Simulation summary

r²SCAN+U run on monoclinic NaTi₂VO₆ (C2/m), element: Na finished: avg. E_bind of Na in the lattice = 2.26 eV per atom, average voltage for full Na extraction = 2.26 V, volume change upon sodium uptake relative to the sodium-free structure = 2.5 %, decomposition energy after full sodium extraction (negative if stable) = 42 meV per atom, largest strain induced by complete sodium deinsertion = 1.2 %
r2SCAN run on monoclinic Na₂Mn(SO₄)F₂ (C2/c), element: Na finished: avg. E_bind of Na in the lattice = 3.91 eV per atom, average voltage for full Na extraction = 3.91 V, volume change upon sodium uptake relative to the sodium-free structure = 7.9 %, decomposition energy after full sodium extraction (negative if stable) = 24 meV per atom, theoretical gravimetric energy density (Na-ion cathode) = 892 Wh/kg